Simulation summary

## thermal ALD of Mo on Mo(110) from Mo(CH2CHCH2)Cp(CO)2, then NH3, then H2, doses: 10 Pa for 2 s then 100 Pa for 10 s then 100 Pa for 10 s, with 5 s purges
a mean-field microkinetic model on r2SCAN+rVV10//rev-vdW-DF2 (worse than guessing on published processes) results
remark: this model missed its lab check; the precursor already loosens a ligand as it lands; the model has no sink for the precursor's carbon, so any that stays limits growth; no growth of Mo, with solid MoC favoured; that may be false, as this functional puts deposition too far uphill
net Mo growth per cycle at 200 °C: 0.00 atoms/nm²
net Mo growth per cycle at 300 °C: 0.00 atoms/nm²
net Mo growth per cycle at 400 °C: 0.058 atoms/nm²